Ag8Se (space group I4/mmm)
functional: r2SCAN
mean Bader charge (Ag): 0.07 e
mean Bader charge (Se): -0.57 e

USc2Na3Te6 (space group C2/m)
functional: r2SCAN+rVV10
formation energy: -1.31 eV/atom